First-principles data

CHC adsorbed on Rh(111) precovered with 6.0 O per nm², 1.01 nm² cell | r2SCAN+rVV10//rev-vdW-DF2 (remark: the same calculation in rev-vdW-DF2 missed its lab check on clean surfaces; the slab's lower magnetic state isn't used) | formation energy (against CH4(g) and H2(g)): 3.36 eV | change in adsorption energy from the clean surface (positive if weaker): 0.79 eV
O interstitial in an amorphous In-Zn mixed oxide (In:Zn = 1:1 by moles of metal), site forming a peroxide in charge state 0, one O bonded to Zn (2.02 Å) and In (2.24 Å), the other to two In (2.19 and 2.32 Å), Fermi level at the CBM, relative to ½O2 | HISS (remark: a learned potential made the glass; not checked against measurements, and a related check on crystals missed; one site in one model; includes a lasting rearrangement of the glass) | formation energy (charge 0): 0.25 eV | formation energy (charge -2): -1.41 eV